Calculated properties

AuHgSCl (space group P21/m) was studied in r²SCAN+D3, where its E_f equals -0.39 eV per atom.
FeCsSe2 (space group I-42d) was studied in r²SCAN+rVV10, where its E_f equals -0.88 eV per atom.
Within DFT (r2SCAN), cupric oxide (space group P42/m) is found to have an E_f of -0.71 eV per atom. In the lab, CuO (C2/c) shows a formation enthalpy of -157 kJ/mol (298 K).
Cs2CeI6 (space group Fm-3m) was studied in DFT (r2SCAN), where its E_f equals -1.60 eV per atom.
Within DFT (r2SCAN), Os2Ca2O7 (space group Fd-3m) is found to have an E_f of -1.96 eV per atom.
Mo18O49 (space group P2/m) was studied in r²SCAN+U, where its E_f equals -1.91 eV per atom.
Within r²SCAN+rVV10, CuLiO2 (space group R-3m) is found to have an E_f of -1.30 eV per atom.
Within DFT (r2SCAN), Al2Na2K4H11 (space group P4mm) is found to have an E_f of -0.30 eV per atom.
BeCaSiO4 (space group I-4) was studied in DFT (r2SCAN), where its E_f equals -3.09 eV per atom.
Li2Cr5O7 (space group P-1) was studied in r²SCAN+U, where its E_f equals -2.09 eV per atom.
Within r²SCAN+rVV10, Ti3C2O2 (space group R-3m) is found to have an E_f of -1.91 eV per atom.
ε-bismuth(III) oxide (space group Pccn) was studied in r²SCAN+D4, where its E_f equals -1.32 eV per atom. As measured, Bi2O3 (P21/c) has a formation enthalpy of -573.9 kJ/mol.
In3Au2CuLu3 (space group P-62m) was studied in DFT (r2SCAN), where its E_f equals -0.72 eV per atom.
NiThP2 (space group P4/nmm) was studied in DFT (r2SCAN), where its E_f equals -1.10 eV per atom.
Within DFT (r2SCAN), CaSiB2O6 (space group P1) is found to have an E_f of -2.88 eV per atom.
Within DFT (r2SCAN), FeRbBrCl2 (space group Ibam) is found to have an E_f of -1.47 eV per atom.
AlMo3Si5 (space group I4mm) (no spin) was studied in DFT (r2SCAN), where its E_f equals -0.44 eV per atom.
ZnBaSbH (space group P4/nmm) was studied in DFT (PBE), where its E_f equals -0.56 eV per atom.
Within DFT (r2SCAN), VI2 (space group Pnma) is found to have an E_f of -0.82 eV per atom. As measured, VI2 (P-3m1) has a formation enthalpy of -256.1 kJ/mol (298.15 K).
Li6BN3 (space group R-3c) was studied in DFT (PBE), where its E_f equals -0.58 eV per atom.
TiIn2Br6 (space group Fm-3m) was studied in HSEsol, where its E_f equals -1.05 eV per atom.
Pd2NiK3F9 (space group P-3m1) was studied in r²SCAN+U, where its E_f equals -2.31 eV per atom.
Within r²SCAN+rVV10, InCuGeSe4 (space group I-4) is found to have an E_f of -0.44 eV per atom.
Within DFT (r2SCAN), Ti15N2 (space group P-1) is found to have an E_f of -0.49 eV per atom.
Within DFT (r2SCAN), Ru3USi2 (space group P6/mmm) is found to have an E_f of -0.59 eV per atom.
Within DFT (r2SCAN), TaAc2LiO6 (space group P21/m) is found to have an E_f of -3.31 eV per atom.
Mo3Hf2Ge4 (space group P21/c) was studied in DFT (PBE), where its E_f equals -0.38 eV per atom.
Fe3(OH)Cl5 (space group P31m) was studied in r²SCAN+rVV10, where its E_f equals -1.17 eV per atom.
Within DFT (PBE), ZrNbSi (space group I4/mmm) is found to have an E_f of -0.76 eV per atom.
Mg3ZnSe4 (space group P-43m) was studied in r²SCANh, where its E_f equals -1.34 eV per atom.
Tc2TiO6 (space group C2/m) was studied in DFT (r2SCAN), where its E_f equals -2.19 eV per atom.
Within DFT (PBE), Ti3Sb (space group Pm-3n) is found to have an E_f of -0.38 eV per atom.